* MgInAlO4 [R3m], at 1.5 GPa: mBJ calculated minimum vertical band gap 4.885 eV
* SnSeTe, freestanding sheet, both in-plane lattice constants changed by +3.6%: PW91 (remark: doubtful: the gap is so narrow that the bands may be crossed or inverted) calculated minimum vertical band gap 0.527 eV
* Zr2PbCaO6 [No. 123]: DFT-PBEsol calculated minimum vertical band gap 2.910 eV
* rutile (titanium dioxide): GW (G0W0 from PBE) calculated minimum vertical band gap 3.200 eV [measured: smallest direct gap = 3.2 eV (rutile)]
* 8H-silicon carbide, uniaxial strain ε = -0.5% along [1-100]: HSE06@PBE calculated minimum vertical band gap 3.878 eV [measured: unstrained SiC (cubic, F-43m): smallest direct gap = 6.0 eV (300 K)]
* ordered W0.25Mo0.75Se2 [No. 25], (010)-plane biaxial strain: -1.5%: GLLB-SC calculated minimum vertical band gap 1.586 eV
* ordered Mo0.5W0.5O3 [No. 99], uniaxial strain ε = -1.2% along [110]: GLLB-SC (remark: doubtful: the cells may differ in a second way, such as a distortion that only some of them made, so their differences needn't come from the stated change) calculated minimum vertical band gap 1.563 eV
* 6H-zinc sulfide [No. 186], (0001) plane strained biaxially by +1.6%, remaining dimensions unchanged: DFT-PBEsol calculated minimum vertical band gap 1.948 eV [measured: unstrained ZnS (6H, P63mc): band gap = 3.84 eV]
* NaCl-type cesium fluoride: DFT (LDA) calculated minimum vertical band gap 5.533 eV
* ordered Mg0.5Cd0.5S0.5Se0.5 [No. 156], (10-10)-plane biaxial strain: -2.4%: HSE06@PBE calculated minimum vertical band gap 2.206 eV
* ordered Cd0.5Mg0.5SnO2 [No. 44]: DFT-PBE calculated minimum vertical band gap 1.360 eV
* Ti2HfSr3O9 [No. 164]: DFT-PBEsol calculated minimum vertical band gap 2.440 eV
* Hf3ZrO8 [P-4m2], +0.8% biaxial strain in the (110) plane: DFT-PBE calculated minimum vertical band gap 4.516 eV
* Y2GeSiO7 [No. 8], (010)-plane biaxial strain: -1%: DFT-r2SCAN calculated minimum vertical band gap 5.025 eV
* CrSi2 [P6422]: DFT-r2SCAN calculated minimum vertical band gap 0.787 eV [measured: smallest direct gap = 0.67 eV (optical absorption)]
* tungsten trisulfide (WS3) [No. 113], under 0.5 GPa: DFT-HSE06 calculated minimum vertical band gap 1.693 eV